Simulation summary

## K<sub>2</sub>O<sub>4</sub>PTl [#44], +1.5% biaxial strain in the (001) plane
DFT (PBEsol) results
energy difference ΔE with respect to the unstrained lattice: 1.326 meV/atom
avg. in-plane stress (+ = tension): 1.027 GPa

## RhSnTe [#14]
HSE06 hybrid DFT results
calculated E<sub>g</sub> (direct): 0.697 eV

## As<sub>3</sub>La<sub>3</sub>P<sub>2</sub>SbSc<sub>3</sub> [#8]
r2SCAN meta-GGA results
density of states N(E) averaged over approximately E<sub>F</sub> ± 0.4 eV: 0.138 states/eV per atom

## CuLa<sub>2</sub>O<sub>2</sub>PdSb<sub>2</sub> [#115]
HSE06 hybrid DFT results
density of states N(E) averaged over approximately E<sub>F</sub> ± 0.2 eV: 0.312 states/eV per atom

## orthorhombic Br<sub>3</sub>CsPb [#62], -2.4% uniaxial strain along [010]
SOGGA11-X results
E<sub>onset</sub> (α = 10 μm⁻¹): 6.143 eV
R(589 nm): 9.168 %
refractive index n (λ = 589 nm): 1.869
extinction coefficient at 589 nm: 0.000
refractive index n (λ = 193 nm): 2.899
extinction coefficient at 193 nm: 0.547

## Na<sub>2</sub>NbO<sub>4</sub>Tl [#121], +2% biaxial strain in the (110) plane
HSE06 hybrid DFT results
calculated band gap: 4.53 eV

## Co<sub>2</sub>CuNbTi [#65]
optPBE-vdW results
density of states N(E) averaged over approximately E<sub>F</sub> ± 0.4 eV: 0.873 states/eV per atom

## TiMn2B4 [Immm]
MS-PBEl results
remark: doubtful: it includes the strain energy of another functional's geometry
formation enthalpy: -0.68 eV per atom

## Cu<sub>4</sub>GeHg<sub>2</sub>S<sub>4</sub>Se<sub>4</sub>Si [#1], -1.6% biaxial strain in the (010) plane
DFT (PBEsol) results
remark: doubtful: the gap is so narrow that the bands may be crossed or inverted
calculated E<sub>g</sub> (direct): 0.068 eV

## Mg4TiSnO8 [P-1]
DFT (PBEsol) results
atomic volume: 12.2 Å³/atom

## BaCa<sub>2</sub>FGaO<sub>4</sub> [#140], on the lattice of BaSr2GaO4F
HSE06 hybrid DFT results
calculated band gap: 5.10 eV

## NaTaO3 [Fd-3m]
DFT (PBEsol) results
cell parameter a: 10.41 Å
mass density: 5.926 g/cm^3
average nearest-neighbor distance: 2.109 Å
shortest interatomic distance involving Ta: 1.978 Å
expt.: NaTaO3 (perovskite type, Pnma): density 7.119 g/cm³ (X-ray cell volume)

## C10H12N2 [P21/c], at 0.5 GPa
rVV10 results
electron effective mass: 1.38 m_e

## Ag3Cu [Pmmn]
r2SCAN meta-GGA results
mass density: 10.09 g/cm^3
average nearest-neighbor distance: 2.776 Å
cell parameter a: 4.610 Å
lattice parameter b: 5.682 Å
c-axis lattice parameter: 4.862 Å
average Ag-site bond length (12 nearest neighbors): 2.826 Å

## ZnSiP2 [Pna21], -1.5% uniaxial strain along [100]
HSE06 hybrid DFT results
atomic volume: 18.9 Å³/atom

## In3Ga2P5 [I-4m2]
MACE-MPA-0 (machine-learned potential) results
bulk modulus B<sub>0</sub>: 73 GPa

## CoMoRu<sub>3</sub>Ti<sub>3</sub> [#99]
r2SCAN meta-GGA results
elastic stiffness constant C<sub>13</sub>: 162.1 GPa
elastic stiffness constant C<sub>33</sub>: 356.6 GPa
elastic stiffness constant C<sub>44</sub>: 103.8 GPa
maximum spin magnetic moment on a single atom: 1.764 μB
Hill-averaged Poisson ratio: 0.296
polycrystalline longitudinal sound velocity: 6.493 km s⁻¹

## Co2Pt3 [R-3m], on the lattice of Ir2Pt3
r2SCAN meta-GGA results
magnetic moment: 0.97 Bohr magnetons per atom

## F<sub>6</sub>MnTi [#2]
HSE06 hybrid DFT results
remark: doubtful
electron effective mass: 3.68 m_e

## Br<sub>2</sub>CoCrS<sub>2</sub>, two-dimensional structure, +1% uniaxial strain along a shortest lattice vector
DFT-LDA results
magnetic moment: 0.50 Bohr magnetons per atom

## Co<sub>2</sub>Ta<sub>3</sub>V [#42], +0.5% uniaxial strain along [001]
DFT-LDA results
calculated band gap: 0.00 eV

## CGeLaSiW<sub>2</sub> [#99]
PET-OMat-S (machine-learned potential) results
softest optical mode frequency at q = 0 (negative if unstable): 101.2 cm^-1

## Co<sub>3</sub>Ni<sub>2</sub>Pt [#10], +1.5% uniaxial strain along [010]
EAM (force field) results
energy difference ΔE with respect to the unstrained lattice: 1.206 meV/atom
axial stress under uniaxial loading (tensile positive): 2.204 GPa

## CdPbSeTe [#129], on the lattice of CdHgSeTe
LAK results
density of states N(E) averaged over approximately E<sub>F</sub> ± 0.2 eV: 0.156 states/eV per atom